- Mg₅Se₄S (space group Immm): r²SCAN+rVV10 net magnetization 0.00 Bohr magnetons per atom
- Dy3Cu2Ga3 (space group Cmcm): r2SCAN (remark: 4f moments left out) net magnetization 0.00 Bohr magnetons per atom